Computed values

Within GW (G0W0@HSE06), Hf2TiSiC4 (space group P3m1, No. 156) (P3m1 order with 30% unlike pairs) is found to have a calculated bandgap energy of 1.15 eV.

Within HSE06, HfSeBr2 (space group R3m, No. 160) (remark: doubtful: the cell is unstable against strain in DFT) is found to have an elastic tensor component C11 of 31.94 GPa, an elastic tensor component C12 of 44.58 GPa, an elastic tensor component C13 of 4.04 GPa, an elastic tensor component C33 of 6.72 GPa and an elastic tensor component C44 of 3.63 GPa.